Calculated properties

The (H_i + V_Si) complex in low quartz (silicon dioxide) (charge -2, spin 1/2, about C1 symmetry, nucleus: Si with 5 O at 1.63 to 1.87 Å, 1.64 Å from the atom with the most spin) was studied in r2SCAN on HSE06 geometries (remark: the isotropic part lacks core polarization), where its isotropic hyperfine constant a(²⁹Si) equals 48.8 MHz and its ²⁹Si anisotropic HFCC A_aniso (A∥ = A_iso + 2A_aniso) equals -0.97 MHz. Within r2SCAN on HSE06 geometries, Mn on Si's site in diamond cubic Si [Fd-3m] (charge 0, spin 3/2, about C3v symmetry, nucleus: Si with 3 Si at 2.33 to 2.36 Å and 1 Mn at 2.48 Å, 2.48 Å from the atom with the most spin, mean of 3 alike) (remark: may be spin-contaminated; the isotropic part lacks core polarization) is found to have an isotropic hyperfine constant a(²⁹Si) of 43.4 MHz and a ²⁹Si anisotropic HFCC A_aniso (A∥ = A_iso + 2A_aniso) of 7.36 MHz. The (V_Si + P_Si) complex in 4H-carborundum [P6_3mc] (4H polytype, charge -2, spin 1/2, on the hexagonal site of Si and the quasi-cubic site of Si, about C1 symmetry, nucleus: Si with 4 C at 1.83 to 1.90 Å, 1.83 Å from the atom with the most spin) was studied in DFT-HSE06 (remark: the isotropic part lacks core polarization), where its isotropic hyperfine constant a(²⁹Si) equals 33.1 MHz and its ²⁹Si anisotropic HFCC A_aniso (A∥ = A_iso + 2A_aniso) equals 0.85 MHz. The (O_N + C_Si) complex in beta-trisilicon tetranitride (charge 0, spin 1/2, on the N site with 3 Si at a mean 1.73 Å, about Cs symmetry, nucleus: Si with 4 N at 1.72 to 1.76 Å, 2.72 Å from the atom with the most spin, mean of 2 alike) was studied in r2SCAN on HSE06 geometries (remark: the isotropic part lacks core polarization), where its isotropic hyperfine constant a(²⁹Si) equals -34.9 MHz and its ²⁹Si anisotropic HFCC A_aniso (A∥ = A_iso + 2A_aniso) equals -2.01 MHz.